DFT results

At the a collision-limit estimate on ωB97M-V//PBE0-D3(BJ) level, the gas-phase reaction Mo(NtBu)2(OiPr)2 → Mo(NtBu)2(OiPr) + OiPr (remark: not checked against measurements) shows a log10 of an upper bound on the high-pressure rate constant in s⁻¹ at 200 °C of -20.9, a log10 of an upper bound on the high-pressure rate constant in s⁻¹ at 300 °C of -13.5 and a log10 of an upper bound on the high-pressure rate constant in s⁻¹ at 400 °C of -8.4.
According to LAK on r2SCAN geometries, an In atom (bonded to 5 O; to 6 O without the defect; 2.52 Å from the defect) at interstitial H (charge -1; as H on metal; nearest metals In at 1.8 Å, In at 2.5 Å, In at 2.9 Å, In at 3.2 Å and Zn at 3.3 Å) in amorphous indium gallium zinc oxide with an atomic ratio of In:Ga:Zn = 2:1:3 (remark: such values missed their lab check, which had only other elements; a learned potential made the glass; usually not the lowest form at this charge) has a ¹¹⁵In C_Q of -245 MHz.
According to DFT-r2SCAN, Tm-doped polar orthorhombic ZrO2 (Pca2₁) with Tm on 12.5% of cation sites and charge-compensating vacancies on 3.12% of O sites (stress-free, one quasi-random Zr28Tm4O62 cell) (remark: not checked against measurements; the polar phase is strongly distorted) has a Hill-averaged bulk modulus of 201 GPa and a Hill-averaged shear modulus of 79 GPa.
At the transition-state theory on optB88-vdW//r2SCAN+rVV10 level, HfCl4 adsorbed on a full inhibitor layer of (dimethylamino)trimethylsilane (bound by SiMe3(NMe2) → SiC3H9* + C2H6N*; 1.3 per nm²) on clean (001) surface of C54-type TiSi2 (1.57 nm² cell) (remark: not checked against measurements; it binds more strongly between the inhibitors; the slab has a lower form; with estimated vibrations) shows an Arrhenius activation energy Ea,des for desorption of the intact molecule, T = 250 °C of 0.57 eV, a common logarithm of k_des in s⁻¹ for the molecularly adsorbed species leaving intact at 150 °C of 10.9, a common logarithm of k_des in s⁻¹ for the molecularly adsorbed species leaving intact at 250 °C of 12.2 and a common logarithm of k_des in s⁻¹ for the molecularly adsorbed species leaving intact at 350 °C of 13.0.
According to r2SCAN on HSE06 geometries, Au on Si's site in diamond cubic Si (Fd-3m) (charge +1, spin 1, about Cs symmetry, nucleus: Si with 4 Si at 2.34 to 2.36 Å, 3.88 Å from the atom with the most spin, mean of 2 alike) (remark: the ground state is unsure; the isotropic part lacks core polarization) has an isotropic part of the ²⁹Si hyperfine tensor of -7.17 MHz and a b(²⁹Si) (A∥ = a + 2b) of -2.00 MHz.
According to LAK on r2SCAN geometries, an In atom (neighbours O at 2.02, 2.03, 2.14 and 2.22 Å; nearest metal Zn at 2.97 Å; 2.06 Å from the defect) at an O vacancy (charge +1; the missing O was bonded to 1 In, 1 Ga and 1 Zn; nearest metals Ga at 1.7 Å, Zn at 1.9 Å, In at 2.1 Å, Zn at 3.3 Å and In at 3.4 Å) in amorphous indium gallium zinc oxide with an atomic ratio of In:Ga:Zn = 2:1:2 (remark: not checked against measurements; a learned potential made the glass; the isotropic part lacks core polarization; this form is never the stable one in HSE06) has an isotropic hyperfine parameter a for In-115 of 471 MHz, a ¹¹⁵In A-tensor principal value (smallest by absolute value) of 434 MHz, an intermediate-magnitude principal value of the ¹¹⁵In hyperfine tensor of 435 MHz and a principal value of A(¹¹⁵In) with the largest magnitude of 544 MHz.
According to HISS, O-site N in amorphous Ga-Zn mixed oxide ([Ga]:[Zn] = 5:1) (at an O site originally bonded to Ga at 1.84 Å, Ga at 1.86 Å, Zn at 2.03 Å) (remark: a learned potential made the glass; not checked against measurements, and a related check on crystals missed; a single hole may be bound too weakly; one site in one model) has an effective correlation energy U of 0.39 eV.
According to PBEsol on HSE06 geometries, a substitutional fluorine impurity at the carbon site neighboring a silicon-site vacancy in 4H-SiC (P6_3mc) (4H polytype, charge +1, spin 1, on the hexagonal site of Si and the quasi-cubic site of C, about Cs symmetry, nucleus: Si with 4 C at 1.83 to 1.90 Å, 1.83 Å from the atom with the most spin, mean of 2 alike, the higher in isotropic coupling's size of 2 such) has a ∫(ρ↑ − ρ↓) dV over the atom's Voronoi cell of 0.015 electrons.
At the HISS level, a substitutional sulfur impurity at the oxygen site neighboring an oxygen-site vacancy in α-quartz SiO2 (net spin 1 μB at charge -1 and 0 μB at charge -2, in a metastable form at charge -1) (remark: the same atoms are lower as another defect; it has rearranged away from the named sites; this method missed its lab check) shows a trap level Et − Ev (2-/1-) of 7.83 eV and a trap depth Ec − Et (2-/1-) of 1.14 eV.
At the rev-vdW-DF2 level, the reaction AlCl3I* → AlCl3* + I* on Al-terminated θ-CuAl2(001) (remark: this method puts whole depositions too far uphill) shows a reaction energy E_rxn, non-interacting separate adsorbates of -0.17 eV.
At the HSE06 on r2SCAN+rVV10 geometries level, Sc-doped tetragonal (P42/nmc) Hf0.5Zr0.5O2 with Sc on 6.25% of cation sites and compensating vacancies on 1.56% of O sites (clamped to the polar phase's (111) plane at +1% biaxial strain, in its own lowest orientation, one quasi-random Hf15Zr15Sc2O63 cell) (remark: the same calculation in r2SCAN+rVV10 missed its lab check) shows an energy difference from the polar Pca2_1 film, E − E_film(Pca2_1) of 36.1 meV per formula unit.
At the optB88-vdW//rev-vdW-DF2 level, the surface reaction SiOC(CH3)(CHC(CH3)(O))(ads) → acac(ads) + Si(ads) on Mo(111) (acac: acetylacetonate) (remark: not checked against measurements) shows a reaction energy E_rxn, non-interacting separate adsorbates of -0.72 eV.
According to DFT (LDA), zinc blende AlN doped with 16.7% Yb on the cation sites (stress-free, one quasi-random Al40Yb8N48 cell) (remark: not checked against measurements) has a total energy relative to the wurtzite structure of 75.0 meV per formula unit.
According to transition-state theory on HSE06-D3(BJ)//r2SCAN+rVV10, the reaction [C6H13S]* + HfCl4 → Cl* + [C6H13S]HfCl3 at a full inhibitor layer of hexanethiol (bound by HexSH + OH* → C6H13S* + H2O; 4.2 per nm²) on amorphous HfO2 with 6.7 OH per nm² (1.19 nm² cell, gas at 10 Pa) (remark: not checked against measurements; in the adsorbed product the ligand only bridges to the surface; one patch of a glass that a learned potential made; other bonds change too; the separated products may be too high; with estimated vibrations) has an Arrhenius desorption energy E_des of the gaseous product, T = 250 °C of 1.18 eV and a base-10 logarithm of the product desorption rate constant in s⁻¹ at 250 °C of 9.1.
At the r2SCAN+rVV10 level, the etch step HBr(g) → Br (on 3 Pd) + H (on 3 Pd) (HBr breaking its H-Br bond) on (111)-oriented palladium with a clean surface (1.05 nm² cell) (remark: not checked against measurements; r2SCAN+rVV10's magnetism here may be an artefact) shows a reaction energy ΔEr from the isolated reactants to the product of -2.14 eV.
At the rev-vdW-DF2 level, an ordered monolayer of the phosphonic acid C10H6F17O3P (R-PO(OH)2 → RPO3* + H2, R = 1H,1H,2H,2H-perfluorodecyl) on clean W(110) single-crystal surface (2.83 molecules per nm², 1 per cell) (remark: this kind of calculation missed its lab check) shows a monolayer thickness (top atom of the uncoated surface to top atom of the molecules, excluding H) of 13.1 angstrom.
According to B2GP-PLYP-D3(BJ)//ωB97X-D3(BJ), the gas-phase ion-pair formation e⁻ + MoCp(CO)(NO) → Mo(CO)(NO)⁺ + Cp⁻ + e⁻ (remark: not checked against measurements; the double hybrid and the other functionals disagree) has a thermochemical reaction threshold ΔE(0 K) of 10.98 eV.
According to r2SCAN+rVV10, NF3 on bare NiSi(010), Miller indices referred to the Pnma cell with b as the short axis (coverage 0.89 per nm², intact) (remark: the thin slab distorts; the surface is metastable, as it has a lower form; at best metastable, as a reacted form is lower in r2SCAN+rVV10) has an energy cost of deforming the surface to its adsorbed geometry of 0.11 eV, an E(adsorbate in adsorbed geometry) − E(relaxed free adsorbate) of 0.00 eV, a ΔE_int of the deformed adsorbate and slab of -0.56 eV, an adsorption energy contribution from nonlocal vdW correlation of -0.21 eV, a ΔE_ZPE on adsorption of 0.01 eV and a top harmonic vibrational wavenumber of the adsorbate of 876 cm^-1.
According to DFT-PBEsol, t-phase HfO2 (space group P42/nmc) with 18.8 cation% Ce (stress-free, one quasi-random Hf26Ce6O64 cell) (remark: not checked against measurements; the tetragonal cell is distorted, and is tetragonal only on average) has an average ion-clamped dielectric constant ε∞ of 5.73.
According to DFT-r2SCAN, an O atom (bonded to 1 In and 2 Ga; 3.38 Å from the defect) at interstitial H (charge -1; as a hydroxyl; nearest metals Zn at 2.6 Å, In at 2.6 Å, In at 2.7 Å, Ga at 2.8 Å and Ga at 3.1 Å) in amorphous indium gallium zinc oxide with an atomic ratio of In:Ga:Zn = 4:2:3 (remark: not checked against measurements; a learned potential made the glass; it may ionize in a larger cell; metals trap two of the electrons, and in HSE06 such forms are almost never as stable as charge +1; without the cell's charged background, about 0.2 eV higher per unit of positive charge; with the core hole its sign may differ) has an initial-state O 1s core-level shift (CLS) from the mean O binding energy in the defect-free film of 0.18 eV and an O 1s binding energy shift in the initial-state approximation, relative to the same atom without the defect of -0.01 eV.
At the DFT-r2SCAN level, an O atom (neighbours Zn at 1.96 Å (which has 3 O), Zn at 2.03 Å (4 O), In at 2.18 Å (6 O), In at 2.37 Å (4 O); 3.49 Å from the defect) at an O vacancy (charge +1; the missing O was bonded to 3 In; nearest metals In at 2.0 Å, In at 2.3 Å, In at 2.4 Å, Ga at 3.3 Å and Ga at 3.7 Å) in low-density a-InGaZnO4 (ρ = 4.75 g/cm³) (remark: a learned potential made the glass; this form is never the stable one in HSE06) shows a s-orbital spin population in the atom's PAW sphere of 0.007 electrons and a p-orbital spin population in the atom's PAW sphere of 0.070 electrons.
At the PBE0-D3(BJ)//ωB97X-D3(BJ) level, gaseous Mo(CO)3(CNMe) (name: tricarbonyl(methyl isocyanide)molybdenum) shows an ionization energy without geometry relaxation of 7.48 eV.
At the r2SCAN with spin–orbit coupling + Boltzmann transport with a constant mean free path level, NiRhAs (P4/nmm) (r2SCAN structure) (remark: not checked against measurements) shows an orbital contribution to the transverse MR ratio (3-axis avg., B·λ = 100 T·nm) of 1.1 %, an orbital contribution to the transverse MR ratio (3-axis avg., B·λ = 1000 T·nm) of 42 %, an ordinary (orbital) longitudinal magnetoresistance averaged over three axes at a field–mean-free-path product of 100 T nm of 1.0 % and an ordinary (orbital) longitudinal magnetoresistance averaged over three axes at a field–mean-free-path product of 1000 T nm of 28 %.
At the DFT (LDA) level, w-Al0.75Sc0.25N with Be at 12.5% of the metal sites and charge-balancing vacancies at 4.17% of the N sites (stress-free, one quasi-random Al30Sc12Be6N46 cell) shows a c-axis longitudinal acoustic velocity with piezoelectric stiffening of 8.40 km s⁻¹.